DFT results

Within r2SCAN+rVV10, Ta₂SnMoS₆Se₂ (Pm) (m/n superlattice, m = 1, n = 1) is found to have a mean separation ⟨d⟩ between molybdenum and its 6 closest neighbors of 2.489 Å and a mean separation ⟨d⟩ between tin and its 6 closest neighbors of 2.632 Å.